DFT results

hexagonal Au2Ga2Sn (space group P63/mmc, #194) was studied in DFT (r2SCAN), where its field gradient Vzz (Au) equals -4.34 ×10²¹ V/m², its field gradient's asymmetry (Au) equals 0.00, its quadrupole coupling size (Au) equals 57.3 MHz and its highest NQR line (Au) equals 28.7 MHz. A Cr atom occupying a Sn lattice site (Cr_Sn) in cassiterite (SnO2) (at the chemical potential limit most favorable to the defect) was studied in r2SCAN with HSE06 band edges, where its formation energy with Fermi level in mid gap equals 0.92 eV. Within r2SCAN+rVV10, monoclinic TlHgAuS2 (space group P2/c, #13) is found to have a field gradient Vzz (Au) of -54.8 ×10²¹ V/m², a field gradient's asymmetry (Au) of 0.12, a quadrupole coupling size (Au) of 725 MHz and a highest NQR line (Au) of 363 MHz. A Mo atom occupying a Nb lattice site (Mo_Nb) in rhombohedral LiNbCl6 (space group R-3, #148) (at the chemical potential limit most favorable to the defect) was studied in r2SCAN+rVV10 with HSE06 band edges (remark: The perfect crystal gains by a distortion that a defect or a carrier set off in another calculation, so it is probably unstable at 0 K, and these numbers are for the undistorted form), where its formation energy with Fermi level in mid gap equals 0.96 eV. hexagonal Zr3Ti2Au3 (space group P63/mcm, #193) was studied in DFT (r2SCAN), where its field gradient Vzz (Au) equals 20.7 ×10²¹ V/m², its field gradient's asymmetry (Au) equals 0.51, its quadrupole coupling size (Au) equals 274 MHz and its highest NQR line (Au) equals 143 MHz. Within DFT (r2SCAN), tetragonal NiRuIrPt (space group P4mm, #99) is found to have a field gradient Vzz (Pt) of 7.20 ×10²¹ V/m² and a field gradient's asymmetry (Pt) of 0.00. monoclinic CaAuInGa (space group C2/m, #12) was studied in DFT (r2SCAN), where its quadrupole coupling size (Au) equals 110 MHz and its highest NQR line (Au) equals 62.7 MHz. A Nb vacancy (V_Nb) in triclinic Bi7Nb3O18 (space group P1, #1) (at (0.43, 0.96, 0.41) on Wyckoff site 1a, growth optimized to form this defect) was studied in r2SCAN with HSE06 band edges (remark: further charges may be stable), where its formation energy with Fermi level in mid gap equals 2.87 eV. tetragonal BaPtIn6 (space group P4/mmm, #123) was studied in DFT (r2SCAN), where its field gradient Vzz (Pt) equals 2.06 ×10²¹ V/m² and its field gradient's asymmetry (Pt) equals 0.00. Within DFT (r2SCAN), an Er3Si5/AlN (0001) stack is found to have an interface energy of 0.66 J/m². Within r2SCAN with HSE06 band edges, a native Ti interstitial (Ti_i) in hexagonal Mg2Ti3O8 (space group P63mc, #186) (at the chemical potential limit most favorable to the defect) (remark: further charges may be stable) is found to have a formation energy with Fermi level at valence band top (charge +3) of -11.29 eV. Within r2SCAN + spin-orbit coupling, tetragonal Zr2VPt (space group P4/mmm, #123) is found to have an orbital moments (spins along a, Zr) of -0.010 μB and an orbital moments (spins along a, V) of -0.045 μB. gamma′-Fe3NiN was studied in DFT (PBEsol), where its plasma energy (carriers by spin, majority) equals 3.4 eV, its states at Fermi level (carriers by spin, majority) equals 0.39 per eV per atom, its electron phonon coupling lambda (carriers by spin, majority) equals 1.74, its transport electron phonon coupling (carriers by spin, majority) equals 1.81, its plasma energy (carriers by spin, minority) equals 2.4 eV and its states at Fermi level (carriers by spin, minority) equals 0.75 per eV per atom. tetragonal IrPd2Zn4 (space group I4/mmm, #139) was studied in DFT (r2SCAN), where its field gradient Vzz (Ir) equals 12.2 ×10²¹ V/m², its field gradient's asymmetry (Ir) equals 0.00, its quadrupole coupling size (Ir) equals 241 MHz and its highest NQR line (Ir) equals 121 MHz. hexagonal Ba2Rh (space group P63mc, #186) was studied in r2SCAN+rVV10, where its states at the Fermi level equals 0.47 per eV per atom. tetragonal RbCuMnTe2 (space group I-4m2, #119) was studied in r2SCAN+rVV10, where its rms displacement along one axis at 298 K (Rb) equals 0.151 Å, its rms displacement along one axis at 298 K (Cu) equals 0.155 Å, its rms displacement along one axis at 298 K (Mn) equals 0.125 Å and its rms displacement along one axis at 298 K (Te) equals 0.120 Å. Within DFT (r2SCAN), monoclinic Ba5Zn4 (space group C2/m, #12) is found to have a cohesive energy of 1.93 eV/atom, a states at Fermi level of 0.40 per eV per atom and an unenhanced Sommerfeld coefficient of 8.37 mJ/(mol K²). orthorhombic RbCeMnO4 (space group Imma, #74) was studied in r2SCAN + spin-orbit coupling, where its magnetic anisotropy constant equals 0.051 MJ/m³ and its magnetic anisotropy energy equals 0.036 meV per magnetic atom. Within r2SCAN+U, triclinic HgCrF6 (space group P-1, #2) is found to have a site moments (Cr) of 1.63 μB. Ca3PtZn2 (space group Pnma) was studied in DFT (r2SCAN), where its field gradient Vzz (Pt) equals 15.2 ×10²¹ V/m² and its field gradient's asymmetry (Pt) equals 0.34. Within DFT (r2SCAN), osmium-189 Mössbauer spectra of tetragonal MgOs2O6 (space group P42/mnm, #136) is found to have a quadrupole coupling (Os) of 5.46 mm/s, a field gradient Vzz (Os) of 7.67 ×10²¹ V/m² and a field gradient's asymmetry (Os) of 0.83. A vanadium atom occupying a Ga lattice site in tetragonal BaGaAlTe4 (space group P4/nbm, #125) was studied in hybrid DFT (HSE06), where its transition level above valence band (+1/0) equals 0.00 eV, its transition level below conduction band (+1/0) equals 1.66 eV, its transition level above valence band (0/-1) equals 1.52 eV and its transition level below conduction band (0/-1) equals 0.14 eV. Within DFT (r2SCAN), tetragonal ScTiGa (space group P4/nmm, #129) is found to have a Curie temperature of 90 K, a mean field temperature of 247 K and a Curie Weiss temperature of 247 K. A vanadium atom occupying a Sc lattice site in orthorhombic Sc(TeO3)F (space group Pnna, #52) (4d position, fractional coordinates 0.07, 0.25, 0.25, optimal growth conditions for forming this defect) was studied in r2SCAN with HSE06 band edges, where its formation energy with Fermi level at valence band top (charge +2) equals -1.23 eV and its formation energy with Fermi level at valence band top (charge +1) equals -0.88 eV. Within HSE06 + spin-orbit coupling, monoclinic CaCuScTe3 (space group P21/m, #11) is found to have a undoped conductivity over relaxation time (300 K) of 2.4e-06 ×10¹⁸ per Ω m s. Within DFT (r2SCAN), iridium-193 Mössbauer spectra of orthorhombic Ca2IrO4 (space group Pbca, #61) is found to have a quadrupole splitting (Ir) of -3.08 mm/s, a field gradient Vzz (Ir) of -18.8 ×10²¹ V/m² and a field gradient's asymmetry (Ir) of 0.62. hexagonal Ba3YIr2O9 (space group P63/mmc, #194) was studied in DFT (r2SCAN), where its field gradient Vzz (Ir) equals 31.9 ×10²¹ V/m², its field gradient's asymmetry (Ir) equals 0.00, its quadrupole coupling size (Ir) equals 629 MHz and its highest NQR line (Ir) equals 315 MHz. tetragonal LaY2Sb2 (space group P4/mbm, #127) was studied in r2SCAN+rVV10, where its mean Bader charge (La) equals 0.78 e, its mean Bader charge (Y) equals 1.48 e and its mean Bader charge (Sb) equals -1.87 e. Within r2SCAN with HSE06 band edges, an interstitial Zn atom (Zn_i) in rutile TiO2 (space group P42/mnm, #136) (at the chemical potential limit most favorable to the defect) (remark: further charges may be stable) is found to have a formation energy with Fermi level in mid gap of -0.82 eV. Within r2SCAN+rVV10, a film of Sn (100) on zinc blende-type BN (110) is found to have a spacing of 3.02 Å. Gold-197 Mössbauer spectra of hexagonal La3AuSiS7 (space group P63, #173) was studied in DFT (r2SCAN), where its quadrupole splitting (Au) equals 3.79 mm/s, its field gradient Vzz (Au) equals 35.7 ×10²¹ V/m² and its field gradient's asymmetry (Au) equals 0.00. triclinic CuPtF6 (space group P-1, #2) was studied in DFT (r2SCAN), where its hole mass (at 17° from the normal to the ac plane) equals 24 m_e and its hole mass (at 14° from a) equals 36 m_e.